Within DFT (PBEsol), V5MoN6 (P-6m2) (with the lattice vectors of Nb5MoN6) is found to have a near-Fermi-level density of states (DOS, window half-width ≈ 0.4 eV) of 0.359 states/eV per atom.